Rb3IrO4 in I4/mmm was studied in hybrid DFT (HSE06), where its calculated highest occupied to lowest unoccupied eigenvalue gap equals 1.571 eV and its highest spin magnetic moment among all atomic sites equals 0.805 μ_B. Within PET-MAD-S 1.6+D3(BJ) (machine-learned potential), Sn₂SiGe₃Se₁₂ in P1 is found to have an arithmetic mean of the Voigt and Reuss shear moduli of 14.27 GPa, a Young's modulus (Voigt–Reuss–Hill average) of 35.61 GPa, a highest zone-center phonon frequency of the computed cell of 446.0 cm^-1, a formation energy referenced to the C2/c phases of SnGe₂Se₆ and SnSi₂Se₆ of -0.206 meV/atom, an isotropic Poisson ratio (VRH) of 0.247 and a longitudinal sound velocity vl (polycrystalline) of 2.985 km/s. Within PET-OMAD-S+D3(BJ) (machine-learned potential), AgAs₂ (silver arsenide) in P2₁/c is found to have a lowest ω_opt(Γ) (< 0 if imaginary) of 37.37 cm^-1. Within DFT (r2SCAN), Sc at the Ta position in ferroelectric lithium tantalate in R3c (site fraction 1/14) is found to have a total spin moment per cell of 2 μ_B and a highest spin magnetic moment among all atomic sites of 0.525 μ_B. Within DFT (r2SCAN), the (110) face of Ir-Rh-Co compound Ir₅Rh₄Co in P4/mmm (thickness t = 7.6 Å) is found to have an electronic DOS in a window of about ±0.2 eV centered on the Fermi energy of 1.444 states/eV per atom, a spin polarisation near the Fermi level of -6.51 % and a highest spin magnetic moment among all atomic sites of 2.167 μ_B. The (100) face of La-Fe-Ag compound La₅FeAg₂ in Pbam (thickness t = 9.1 Å) was studied in hybrid DFT (HSE06), where its work function φ equals 2.7 eV. Within SevenNet-0+D3(BJ) (machine-learned potential), sodium hexachloropalladate(IV) in R3̄ is found to have an E_form of -1.2 eV atom⁻¹. Within DFT (r2SCAN), the (110) face of Sc-Ni-Al compound Sc₂NiAl in P4/mmm (thickness t = 4.5 Å) is found to have a mean nearest-neighbor separation of 2.570 Å, a distance between the top and bottom atomic planes of the slab of 2.428 Å and a shortest interatomic distance of 2.472 Å. Sb substituting for Ti in Hf4TiS10 in P-3m1 (1 in 4) was studied in r2SCAN+D3(BJ), where its substitution energy E_sub equals 3.7 eV. The (100) face of InAlTe₃ (indium aluminum telluride) in P2₁/c (thickness t = 12.4 Å) was studied in DFT (LDA), where its E_vac − E_VBM equals 5.6 eV. Within HSEsol, the (100) face of CaNiO₃ (calcium nickel oxide) in I4/mcm (thickness t = 7.6 Å) is found to have a highest spin magnetic moment among all atomic sites of 1.059 μ_B. Within AM05, Rb₂TeBr₂Cl₂I₂ in C2/m (remark: doubtful: it includes the strain energy of another functional's geometry) is found to have an E_form of -1.1 eV atom⁻¹. MnPt₇Si₂ (manganese platinum silicide) in I4/mmm was studied in DFT (LDA) (remark: not the ground state), where its electronic DOS in a window of about ±0.2 eV centered on the Fermi energy equals 0.438 states/eV per atom, its spin polarisation near the Fermi level equals 9.60 % and its highest spin magnetic moment among all atomic sites equals 3.871 μ_B. Within DFT (r2SCAN), Fe at the Ru position (site 1 of 2) in Ru-Rh-Al compound Ru₄RhAl₅ in P4/mmm (site fraction 1/16) is found to have a substitution energy E_sub of 0.8 eV. Within DFT (PBEsol), a neutral F-site vacancy (6-fold site) in Fr₂ZnF₅ (francium zinc fluoride) in P4/mmm (32 atoms per supercell, pure elements as reference) is found to have a formation enthalpy of 0.5 eV. The (110) face of Ir-Co-Pt compound Ir₂CoPt in P4mm (thickness t = 3.8 Å) was studied in vdW-DF2 (remark: doubtful: it includes the strain energy of another functional's geometry), where its surface energy equals 1.8 J/m². Within DFT (r2SCAN), Zn at the Si position (9-fold site) in pentatantalum trisilicide in Fmmm (site fraction 1/12) is found to have an electronic DOS in a window of about ±0.4 eV centered on the Fermi energy of 0.281 states/eV per atom. Within hybrid DFT (HSE06), Cd₂SPo in I4̄2d is found to have an E_form of -0.6 eV atom⁻¹. Within mBEEF, the (110) face of Hf-Ti-Mo-Ni compound HfTiMoNi in F4̄3m (thickness t = 8.8 Å) is found to have a work function φ of 4.3 eV. Au at the Cu position in Mg-Ag-Cu compound MgAgCu in P4/nmm (site fraction 1/8) was studied in DFT (LDA), where its electronic DOS in a window of about ±0.4 eV centered on the Fermi energy equals 0.307 states/eV per atom. The (110) surface of Sc2ZrPd3 in P4/mmm (6.8 Å film) was studied in DFT (r2SCAN), where its surface energy equals 1.3 J/m². Ti₂Rh₆B (titanium rhodium boride) in Fm3̄m was studied in r2SCAN+SOC, where its electronic DOS in a window of about ±0.4 eV centered on the Fermi energy equals 0.529 states/eV per atom. Within DFT (PBEsol), KPtO₆I in P312 (remark: doubtful) is found to have a hole conductivity effective mass (directional harmonic mean) of 5.593 mₑ. Within hybrid DFT (HSE06), Lu at the Ba position in NiAs-type barium oxide (6.25% Lu doping) is found to have a calculated highest occupied to lowest unoccupied eigenvalue gap of 0.000 eV.